DFT results

Cr3Si4 (I4/mmm), Ga substituting for Si (next to 6 Cr and 4 Si), 1 in 20 | DFT (LDA) | mean density of states in a window of roughly ±0.4 eV centred on EF 0.385 states/eV per atom
SnPt5P (P4/mmm), Ir_Pt (11-fold site), 1 in 20 | DFT-r2SCAN | energy of substitution 0.11 eV
MoZr2Ti2C5 (R3m), Sc_Zr (site 1 of 2), 1 in 8 | DFT-r2SCAN | cell parameter a 3.167 Å | c-axis lattice parameter 38.88 Å | ⟨d⟩ from the doped site to its 6 NNs 2.299 Å | atomic volume change ΔΩ/Ω0 -0.363 %
GaLi3Cs2O4 (Ibam), Mn_Li (site 2 of 2), 1 in 12 | DFT-r2SCAN | cell parameter a 5.061 Å | cell parameter along the b axis 10.13 Å | c-axis lattice parameter 11.97 Å | ⟨d⟩ from the doped site to its 4 NNs 2.111 Å | atomic volume change ΔΩ/Ω0 3.261 %
W2N3 (Cm) | DFT-r2SCAN (remark: doubtful: the average over energy may be far from the value at the Fermi level itself, and can even change the other way) | mean density of states in a window of roughly ±0.4 eV centred on EF 0.086 states/eV per atom
Ag8Pt (I4/mmm) | DFT (LDA) (remark: doubtful: it includes the strain energy of another functional's geometry) | enthalpy of formation 0.03 eV/atom
Cd3PbSe4 (I-42m) | DFT-r2SCAN | enthalpy of formation -0.65 eV/atom
ordered ZnS0.75Te0.25(11-20) (R3m), 5.9 Å film | DFT-r2SCAN | CBM depth below vacuum 3.45 eV
Ni4PtHf (F-43m), neutral V_Ni, 24-atom cell, from the pure elements | DFT (LDA) (remark: doubtful: it includes the strain energy of another functional's geometry) | formation enthalpy 1.87 eV
GaIn2P2As(010) (Cm), 10.2 Å film | DFT-HSE06 | calculated band gap 1.60 eV
Ni4PdSc (F-43m), neutral V_Sc, 24-atom cell, from the pure elements | TM (remark: doubtful: it includes the strain energy of another functional's geometry) | formation enthalpy 5.54 eV
O1-NiO2 (P-3m1), Cd substituting for Ni, 16.7% Cd | PBE0 | calculated largest eigenvalue gap in the neighborhood of the Fermi level 1.795 eV | calculated HOMO-LUMO gap 1.795 eV | total spin moment ms of the cell 2 μ_B | maximum local spin moment 0.335 μ_B
SnTeS4 (C2/m), freestanding sheet, 3 layers | DFT (LDA) | calculated minimum direct energy gap 0.929 eV
Al6CuAgNi2(11-20) (P3m1), 6.2 Å film | DFT-PBEsol | E_vac − EF 4.62 eV
Hf2Si (I4/mcm) | optB88-vdW | mean density of states in a window of roughly ±0.4 eV centred on EF 0.475 states/eV per atom
Rh2As2TeSe (P21) | DFT-HSE06 | isotropic shear modulus μ (Hill approximation) 91.92 GPa | Young's modulus (Voigt–Reuss–Hill average) 226.8 GPa | ΔE_mix vs. P213 RhAsTe and P213 RhAsSe 25.86 meV/atom | Poisson's ratio (Hill) 0.234 | longitudinal sound velocity vl (polycrystalline) 5.607 km s⁻¹ | vt (polycrystal) 3.304 km s⁻¹
TlLiCl4 (C2/m) | rVV10 (remark: without LO-TO splitting) | maximum zone-center phonon frequency (no LO-TO splitting) 289 cm-1
Nb2TaV2C5 (C2/m) | PET-OMat-S (machine-learned potential) | isotropic shear modulus μ (Hill approximation) 173.6 GPa | Young's modulus (Voigt–Reuss–Hill average) 429.2 GPa | Poisson's ratio (Hill) 0.236 | longitudinal sound velocity vl (polycrystalline) 7.770 km s⁻¹ | vt (polycrystal) 4.566 km s⁻¹ | Debye temperature from elastic wave velocities 687.1 K
NiCo2Fe4Mn3 (Pmmm) | DFT-PBEsol (remark: doubtful) | longitudinal sound velocity vl (polycrystalline) 6.424 km s⁻¹ | vt (polycrystal) 3.919 km s⁻¹ | Debye temperature from elastic wave velocities 590.9 K
chalcopyrite CdGeAs2 | TPSSh | median optical transition energy 3.499 eV
ZnPdMgBa (R3m), In_Mg, 1 in 8 | MS1 (remark: doubtful: it includes the strain energy of another functional's geometry) | energy of substitution -0.27 eV
Sc6Se2TeS3 (C2) | DFT-HSE06 | calculated band gap 0.00 eV
ordered Hf0.5Ti0.5S2(001) (P21), 12.2 Å film | DFT-r2SCAN | γ_surf 1.02 J/m2
Sn2CdO2Br2 (C2/m), freestanding sheet, 1 layer | DFT (LDA) | ionization potential 6.13 eV
ordered Ta0.75Nb0.25Pt2 (Immm) | PET-OMat-S (machine-learned potential) | isotropic shear modulus μ (Hill approximation) 71.28 GPa | Young's modulus (Voigt–Reuss–Hill average) 194.3 GPa | maximum zone-centre vibrational frequency of the computational cell 191.4 cm-1 | Poisson's ratio (Hill) 0.363 | longitudinal sound velocity vl (polycrystalline) 4.233 km s⁻¹ | vt (polycrystal) 1.965 km s⁻¹
Mo2V2Ge3Si5 (Amm2), Fe_V (next to 3 Ge and 7 Si), 1 in 6 | DFT (LDA) (remark: doubtful: it includes the strain energy of another functional's geometry) | energy of substitution 0.82 eV
Zn3S2Se(11-20) (P3m1), 7.7 Å film | DFT-r2SCAN | CBM depth below vacuum 3.40 eV
Al2Se3 (Imm2), (110) surface, 14.5 Å film | DFT-r2SCAN | ionization potential 6.43 eV
rocksalt ScSe (Fm-3m), N_Se, 1 in 16 | DFT (LDA) (remark: doubtful: it includes the strain energy of another functional's geometry) | energy of substitution -0.52 eV
In4BiSb3O8 (R-3m) | SevenNet-0 (machine-learned potential) | bulk elastic modulus 104 GPa
InV4Nb (F-43m), neutral v_In, 24-atom cell | rVV10 (remark: doubtful: the average over energy may be far from the value at the Fermi level itself, and can even change the other way) | mean density of states in a window of roughly ±0.4 eV centred on EF 1.337 states/eV per atom
WMoTa2N2 (P4mm) | WC | mean density of states in a window of roughly ±0.4 eV centred on EF 0.236 states/eV per atom